Computed values

Calculations on Li substituting for Fe in FeGe2 (I4/mcm) (1 in 8) with PBEsol+DMFT yield a largest paramagnetic-state d-shell local moment at long times of 1.266 μB and a largest instantaneous d-electron local moment of 2.030 μB.

With PBEsol+DMFT, we obtain for S on the O site in Ba1 Cu1 I1 O6 (P312, No. 149) (16.7% S doping) a largest paramagnetic-state d-shell local moment at long times of 0.898 μB and a largest instantaneous d-electron local moment of 1.078 μB.

Calculations on Cl on the S site in Rh1 S1 Sb1 (P2₁3, No. 198) (25% Cl doping) with PBEsol+DMFT yield a largest paramagnetic-state d-shell local moment at long times of 0.098 μB and a largest instantaneous d-electron local moment of 1.166 μB.

With PBEsol+DMFT, we obtain for Fe4 Mg1 Sn6 (I4̄2m, No. 121) a largest paramagnetic-state d-shell local moment at long times of 1.223 μB, a largest instantaneous d-electron local moment of 2.039 μB and a quasi-particle mass in units of the bare band mass of 3.051.

With PBEsol+DMFT, we obtain for Fe on the Ni site (site 1 of 2) in Cl2 Ni3 O10 Se4 (C2/m, No. 12) (16.7% Fe doping) (remark: not the ground state) a largest paramagnetic-state d-shell local moment at long times of 3.854 μB and a largest instantaneous d-electron local moment of 3.873 μB.

Calculations on the (010) surface of LaCrSe3 (Pnma) (5.9 Å film) with PBEsol+DMFT yield a largest paramagnetic-state d-shell local moment at long times of 3.286 μB and a largest instantaneous d-electron local moment of 3.508 μB.

With PBEsol+DMFT, we obtain for Al4 Ir2 Mn1 (R3̄m, No. 166) a largest paramagnetic-state d-shell local moment at long times of 3.095 μB and a largest instantaneous d-electron local moment of 3.316 μB.

With PBEsol+DMFT, we obtain for Al1 Co1 (P3m1, No. 156) a largest paramagnetic-state d-shell local moment at long times of 0.979 μB and a largest instantaneous d-electron local moment of 1.685 μB.

Calculations on the (001) Ir1 Nb1 surface (P2₁/m, No. 11) (slab thickness = 9.8 Å) with PBEsol+DMFT yield a largest paramagnetic-state d-shell local moment at long times of 0.134 μB, a largest instantaneous d-electron local moment of 1.734 μB and a quasi-particle mass in units of the bare band mass of 1.080.

Calculations on Al1 Ni5 S2 (I4/mmm, No. 139) with PBEsol+DMFT yield a largest paramagnetic-state d-shell local moment at long times of 0.086 μB, a largest instantaneous d-electron local moment of 1.031 μB and a quasi-particle mass in units of the bare band mass of 1.372.

With PBEsol+DMFT, we obtain for Cr on the Fe site in Ca1 Fe1 Mn1 Si2 (I4̄m2, No. 119) (1 of 5 replaced) a largest paramagnetic-state d-shell local moment at long times of 2.488 μB and a largest instantaneous d-electron local moment of 3.033 μB.

Calculations on Ni on the Cr site in Cr1 Pd1 Pt2 (P4/mmm, No. 123) (1 of 8 replaced) with PBEsol+DMFT yield a largest paramagnetic-state d-shell local moment at long times of 3.744 μB and a largest instantaneous d-electron local moment of 3.939 μB.